According to PET-OMat-S (machine-learned potential), rhombohedral Cd₃Be₂Se₄Te in R3m (+3% strain along the [0001] axis, no transverse cell relaxation) has an energy relative to the unstrained cell of 7.568 meV/atom and a uniaxial stress, positive in tension of 3.043 GPa.

According to MACE-MPA-0 (machine-learned potential), orthorhombic chromium ditelluride in Pnnm ((001)-plane biaxial strain: -0.5%) (remark: not the ground state) has an energy relative to the unstrained cell of 0.442 meV/atom and a mean in-plane stress, positive in tension of -0.552 GPa.

According to MACE-MPA-0+D3(BJ) (machine-learned potential), rhombohedral ordered Mg₀.₂₅Hg₀.₇₅S in R3m ((0001)-plane biaxial strain: +0.8%) has an energy relative to the unstrained cell of 0.924 meV/atom and a mean in-plane stress, positive in tension of 0.734 GPa.

According to mBEEF, pyrite-type PbO2 in Pa-3 (+1% biaxial strain in the (001) plane, other dimensions held) has an energy relative to the unstrained cell of 1.999 meV/atom and a mean in-plane stress, positive in tension of 2.985 GPa.

According to PET-OMat-S (machine-learned potential), Sn2Si4GeC in Pm (+2.25% shear strain between [001] and [010]) has an energy relative to the unstrained cell of 1.306 meV/atom and a shear stress of 0.903 GPa.

At the SevenNet-l3i5 (machine-learned potential) level, trigonal Sn₆Ge₅Si in P3m1 ((0001)-plane biaxial strain: -0.8%) shows an energy relative to the unstrained cell of 0.827 meV/atom and a mean in-plane stress, positive in tension of -0.558 GPa.

At the HSE06 hybrid DFT level, orthorhombic Ba₄Mg₄AsP₃O₂ in Amm2 ((010)-plane biaxial strain: -3%) (remark: doubtful: two programs disagree under PBEsol) shows an energy relative to the unstrained cell of 18.04 meV/atom.

At the rev-vdW-DF2 level, rhombohedral LaZnGeI in R3̄m ((0001)-plane biaxial strain: +1.2%) shows an energy relative to the unstrained cell of 2.037 meV/atom and a mean in-plane stress, positive in tension of 1.108 GPa.

According to PET-OMat-S (machine-learned potential), monoclinic Ga₃In₃P₂Sb₄ in Cm ((001)-plane biaxial strain: -3%) has an energy relative to the unstrained cell of 17.45 meV/atom and a mean in-plane stress, positive in tension of -3.192 GPa.

According to r2SCAN meta-GGA, rhombohedral KRuO₃ in R3̄ ((0001)-plane biaxial strain: +1.5%) (remark: doubtful) has an energy relative to the unstrained cell of 5.840 meV/atom.

According to DFT-LDA, cubic potassium tantalum oxide in Pm3̄m (+1.5% [110]/[001] shear strain) has an energy relative to the unstrained cell of 0.909 meV/atom and a shear stress of 1.585 GPa.

At the PET-MAD-S 1.6 (machine-learned potential) level, rhombohedral In₃GaBSb₅ in R3m (-3% strain along the [0001] axis, no transverse cell relaxation) shows an energy relative to the unstrained cell of 8.965 meV/atom and a uniaxial stress, positive in tension of -3.233 GPa.

According to MACE-MPA-0 (machine-learned potential), monoclinic SnGa₄S₇ in Pc ((001)-plane biaxial strain: -1%) has an energy relative to the unstrained cell of 1.175 meV/atom and a mean in-plane stress, positive in tension of -0.774 GPa.

According to PET-OMat-S (machine-learned potential), trigonal Hf₂NiCu₃AlGa in P3m1 ((0001)-plane biaxial strain: +2.25%) has an energy relative to the unstrained cell of 11.95 meV/atom and a mean in-plane stress, positive in tension of 5.567 GPa.

At the r2SCAN+D3(BJ) level, trigonal ordered Hf₀.₂Ti₀.₈S₂ in P3̄m1 ((0001) in-plane biaxial strain of +3%, no out-of-plane cell relaxation) shows an energy relative to the unstrained cell of 18.41 meV/atom and a mean in-plane stress, positive in tension of 4.990 GPa.

According to PET-OMat-S (machine-learned potential), trigonal B₅AlP₅As in P3m1 (+3% strain along the [112̄0] axis, no transverse cell relaxation) has an energy relative to the unstrained cell of 9.395 meV/atom and a uniaxial stress, positive in tension of 7.350 GPa.